[r²SCAN on HSE06 geometries] monoclinic zirconium(IV) oxide, defect pair of zirconium-site gallium and oxygen-site carbon, charge 0, spin 1/2, on the O site with 3 Zr at a mean 2.09 Å, about C1 symmetry, nucleus: O with 3 Zr at 2.10 to 2.19 Å, 2.77 Å from the atom with the most spin (remark: this charge is never the stable one): e²qQ/h for ¹⁷O = 0.52 MHz, net unpaired spin inside the atomic Voronoi polyhedron = 0.038 electrons
[r²SCAN on HSE06 geometries] θ-aluminum(III) oxide, defect pair of a missing oxygen atom and oxygen-site fluorine, charge 0, spin 1/2, on the O site with 3 Al at a mean 1.83 Å and the O site with 3 Al at a mean 1.79 Å, about C1 symmetry, nucleus: O with 4 Al at 1.79 to 2.04 Å, 3.06 Å from the atom with the most spin: e²qQ/h for ¹⁷O = -1.23 MHz, net unpaired spin inside the atomic Voronoi polyhedron = 0.054 electrons
[r²SCAN on HSE06 geometries] ZnO (zinc monoxide), defect pair of a missing zinc atom and zinc-site silver, charge +1, spin 1, about C1 symmetry, nucleus: O with 3 Zn at 2.01 Å, with the most spin (remark: the ground state is unsure): e²qQ/h for ¹⁷O = -7.31 MHz, net unpaired spin inside the atomic Voronoi polyhedron = 0.594 electrons
[HSE06] monoclinic hafnium(IV) oxide, defect pair of a missing oxygen atom and hafnium-site scandium, charge 0, spin 1/2, on the O site with 3 Hf at a mean 2.08 Å, about C1 symmetry, nucleus: O with 3 Hf at 2.05 to 2.11 Å, 2.11 Å from the atom with the most spin (remark: the sign means little, as η is near 1): e²qQ/h for ¹⁷O = -1.36 MHz, η_EFG = 0.97
[r²SCAN on HSE06 geometries] HfZrO4 (hafnium zirconate) (Pc), defect pair of hafnium-site tantalum and hafnium-site aluminum, polar orthorhombic phase, Hf and Zr in alternate (001) planes, charge +1, spin 1/2, about C1 symmetry, nucleus: O with 1 Al at 1.96 Å, 1 Hf at 2.05 Å and 1 Zr at 2.19 Å, 2.41 Å from the atom with the most spin: e²qQ/h for ¹⁷O = -2.03 MHz, net unpaired spin inside the atomic Voronoi polyhedron = 0.179 electrons
[r²SCAN on HSE06 geometries] alpha-quartz SiO2 (P3221), Sn on Si's site next to Zr on Si's site, charge +1, spin 1/2, about C1 symmetry, nucleus: O with 1 Si at 1.61 Å and 1 Zr at 1.89 Å, 2.55 Å from the atom with the most spin: e²qQ/h for ¹⁷O = -2.46 MHz, net unpaired spin inside the atomic Voronoi polyhedron = 0.043 electrons
[PBEsol on HSE06 geometries] β-Ga2O3 (C2/m), Ca on Ga's site next to a vacancy of Ga, charge -1, spin 1/2, on the Ga site with 4 O at a mean 1.84 Å and the Ga site with 6 O at a mean 2.00 Å, about C1 symmetry, nucleus: O with 1 O at 1.30 Å, 1 Ga at 2.18 Å and 1 Ca at 2.37 Å, with the most spin (remark: the sign means little, as η is near 1): e²qQ/h for ¹⁷O = 13.8 MHz
[r²SCAN on HSE06 geometries] A-lanthanum sesquioxide, lanthanum-site antimony, charge +1, spin 1/2, about C3v symmetry, nucleus: O with 1 Sb at 1.99 Å and 3 La at 2.44 to 2.45 Å, 1.99 Å from the atom with the most spin (remark: this charge is never the stable one): e²qQ/h for ¹⁷O = -3.99 MHz, net unpaired spin inside the atomic Voronoi polyhedron = -0.006 electrons